Co-Pt-Ni-Al compound CoPtNi2Al4 (P4mm, no. 99), (110)-oriented surface, film 6.1 angstroms in thickness by DFT-PBEsol => E_vac − E_F 4.88 eV
W-Cr compound WCr4 (I4/m, no. 87), (110)-oriented surface, film 9.2 angstroms in thickness by DFT-HSE06 => E_vac − E_F 3.85 eV
Ti4N5 (I4/m), (100) surface, 6.6 Å film by optB88-vdW => E_vac − E_F 3.29 eV
Ta3CSe3 (R-3), sheet, 2 layers by DFT-r2SCAN => E_vac − E_F 4.72 eV
W4Pt5Cu (P4/mmm), (101) surface, 10.8 Å film by optPBE-vdW => E_vac − E_F 4.97 eV
Sc4PtNi3 (R-3m), (11-20) surface, 8.9 Å film by DFT-r2SCAN => E_vac − E_F 3.56 eV
PdSe, (11-20) film, about 11 Å thick, with S for the outermost Se by optB88-vdW => E_vac − E_F 5.66 eV
GeLa4P2(110) (Cmcm, no. 63), film 8.1 angstroms in thickness by DFT (LDA) => E_vac − E_F 2.59 eV
yttrium tin carbide Y2SnC (P6_3/mmc, no. 194), (10-10)-oriented surface, film 9.3 angstroms in thickness by DFT-r2SCAN => E_vac − E_F 2.91 eV
Fe3Ga2 (R-3m), (10-11) surface, 13.5 Å film by HSE12 (remark: doubtful) => E_vac − E_F 4.19 eV
iron boride Fe3B2 (P4/mbm, no. 127), (101)-oriented surface, film 6.3 angstroms in thickness by DFT-HSE06 (remark: doubtful) => E_vac − E_F 4.25 eV
LaHg2, (11-20) film, about 8 Å thick, with Cu for the outermost Hg by DFT (LDA) => E_vac − E_F 3.51 eV